First-principles data

| Formula | Method | Remark | Schottky barrier to the conduction band [eV] | Schottky barrier to the valence band [eV] |
|---|---|---|---|---|
| α-FeSi₂/Si(001), with segregated Al | r2SCAN with HSE06 band edges | this method failed its lab check | 0.61 | 0.51 |
| NbAs(101) contact on ZnAl₂Te₄(100) | r2SCAN+rVV10 with HSE06 band edges | this method failed a lab check: a barrier's change between two metals on one substrate | 1.40 | 0.80 |